Simulation summary

Q: What does LAK ΔSCF on r2SCAN geometries give for a Ti atom (bonded to 1 C at 1.88 Å and 5 N at 2.10 to 2.44 Å; bonded to the added C; 0.3 Å outside the electrode's outer plane) at C on O's site (2.2 Å into the monoclinic HfO2(010) from the electrode's outer plane) in a stack of MIM structure with a monoclinic HfO<sub>2</sub>(010) dielectric, TiN(001) electrodes and 3.7 × 10¹⁴ cm⁻² of excess O (remark: atoms' shifts narrowly missed their lab check; one small model of the interface)?
A: The XPS binding-energy shift of Ti 2p from the same atom's defect-free value is -0.41 eV.

Task: estimate the PBEsol ΔSCF on r2SCAN geometries result for V<sub>Ti</sub>–V<sub>O</sub> in rutile TiO<sub>2</sub> (space group P4<sub>2</sub>/mnm) (charge -2, atom: Ti with 5 O at 1.79 to 2.01 Å, 2.2 Å from the defect) (remark: such values missed their lab check, which had only other elements).
Answer: Ti 2p core-level shift relative to the perfect crystal -0.31 eV